compound & case & method & remark & infrared intensity I⊥ (per cell, field perpendicular to the surface plane) [km/mol] \\
\hline
AlN(10-10), with one NH2 on each top Al and one H on each top N & band of the antisymmetric C-H stretch of CH3 bonded to N (the higher in wavenumber of 2 such; 3 modes per cell) at the reacting site after the step N-H* + Hf(NMe2)4 → N-Hf(NMe2)3* + HNMe2, 0.9 nm² cell & GGA-PBEsol & not checked against measurements; the product may have lower forms & 19 \\